Calculated properties

amorphous SiO2 surface bearing 4.1 OH per square nanometre, etch step (*O)3Si(OH) + HF(g) → (*O)2SiF(OH) + *OH (HF breaking the Si-O back bond), site with one Si atom initially bonded to four O atoms (1.60, 1.63, 1.64, 1.64 Å), 1.45 nm² surface cell | r2SCAN+rVV10 (remark: one patch of a glass that a learned potential made; one site of one small amorphous model; the surface is metastable, as it has a lower form) | zero-point correction to the activation barrier (from the adsorbed state) -0.04 eV | zero-point correction to the transition-state energy (relative to the separated reactants) 0.04 eV | zero-point correction to the adsorption energy before reaction 0.08 eV | zero-point correction to the reaction energy (from the separated reactants to the product) 0.07 eV
clean strained-Si (001) surface (2×1, −3.0% in-plane strain), reaction SiHCl3(g) → SiHCl2* + Cl* (dissociative adsorption; the two halves go to the two atoms of one dimer) at whichever two nearby dimer atoms give the lowest path (bare Si and bare Si), periodic surface cell, 2.22 nm² | r2SCAN+rVV10 | zero-point correction to the activation barrier (from the adsorbed state) -0.01 eV | zero-point correction to the transition-state energy (relative to the separated reactants) 0.00 eV | zero-point correction to the adsorption energy before reaction 0.01 eV | zero-point correction to the reaction energy (from the separated reactants to the product) 0.03 eV
otherwise clean Si0.5Ge0.5(001)-(2×1) strained to the Si lattice constant (−2.0%), reaction GeH2* → GeH* + H* (decomposition of an adsorbed fragment; the group's H moves to a surface Ge atom that is bonded to its site) bridging neighbouring atoms of two dimers in one row (Si and Si), periodic surface cell, 2.36 nm² | r2SCAN+rVV10 (remark: one random arrangement of the alloy) | zero-point correction to the activation barrier -0.09 eV
clean Ge(111) 2×2 surface with Ge adatoms, reaction SiHCl3(g) → SiHCl2* + Cl* (dissociative adsorption; SiHCl2 goes to the Ge adatom and Cl to the Ge rest atom) at an adatom and the nearest rest atom (bare Ge and bare Ge), periodic surface cell, 1.66 nm² | r2SCAN+rVV10 | zero-point correction to the activation barrier (from the adsorbed state) -0.02 eV | zero-point correction to the transition-state energy (relative to the separated reactants) -0.01 eV | zero-point correction to the adsorption energy before reaction 0.01 eV | zero-point correction to the reaction energy (from the separated reactants to the product) 0.01 eV